Compound	Space group	Case	Theory	Density of states within about 0.2 eV of the Fermi level [states/eV per atom]
HgInAs	#12	on the lattice of HgInSb	r2SCAN	0.344
AlBiS	#36	-2% biaxial strain in the (001) plane	HSE06	0.129